Formula; System; Functional; Remark; ΔE‡ from the separately adsorbed reactants [eV]
cyclo[C(C(C)(CH₃))CHCC(C)CHCH]* + O* → cyclo[C(C(C)(CH₂))CHCC(C)CHCH]* + OH* on Ru(101̄1); -; RPBE//rev-vdW-DF2; -; 1.77
the reaction Mo((CH3)3CN)2* + O* → Mo(CH3C(CH2)(CH3)N)((CH3)3CN)* + OH* on Mo(111); -; r2SCAN+rVV10//rev-vdW-DF2; the same calculation in rev-vdW-DF2 missed its lab check; 1.02
CH₃CO + O → CH₂CO + OH reaction with all species adsorbed on Ir(111); -; optB88-vdW//rev-vdW-DF2; "the same calculation in rev-vdW-DF2 missed its lab check; the barrier may be too low, as DFT didn't follow the whole path"; 1.28
H transfer from HCOOH* to iPr-amd* to form HiPr-amd* and HCOO* on Cu(111); HiPr-amd: N,N'-diisopropylacetamidine, iPr-amd: N,N'-diisopropylacetamidinate; rev-vdW-DF2; this method missed its lab check; 0.11
step in which adsorbed Al(CH₃)₂ClI and adsorbed TaI₄ react to give adsorbed Ta(CH₃)I₄ and adsorbed Al(CH₃)ClI on Al-terminated Al₃Ta(110); -; r2SCAN+rVV10//rev-vdW-DF2; "the same calculation in rev-vdW-DF2 missed its lab check; only an estimate, as no saddle converged"; 1.93
CHCHCO + O → CCHCO + OH reaction with all species adsorbed on Rh(111); -; RPBE//rev-vdW-DF2; -; 1.40
surface reaction Al(CH₃)₂Cl* + TiBr₄* → Al(CH₃)₂BrCl* + TiBr₃* on the Al-terminated γ-TiAl(110) surface; -; RPBE//rev-vdW-DF2; "may include the slab's own magnetism; the program warned about an electronic state; close to its periodic image, so may depend on the cell's size; only an estimate, as no saddle converged; further bonds break past the saddle"; 1.21
WF₂ + H → WF + HF reaction with all species adsorbed on W(110); -; RPBE//rev-vdW-DF2; only an estimate, as no saddle converged; 1.69